Calculated properties

MgTaB4 (Immm) was studied in r2SCAN, where its unscreened plasma energy of free electrons equals 5.53 eV, its least unscreened plasma energy over polarisations equals 4.12 eV, its lowest plasmon equals 22.48 eV, its sunlight absorbed by an opaque piece equals 47 %, its daylight through a 10 nm film equals 29 % and its width of hyperbolic range equals 0.00 eV.
Na3FeO4 (P2/c) was studied in r²SCAN+U, where its hole mass (at 9° from c) equals 7.3 m_e, its hole mass (along b) equals 34 m_e and its hole mass (at 9° from the normal to the bc plane) equals 49 m_e.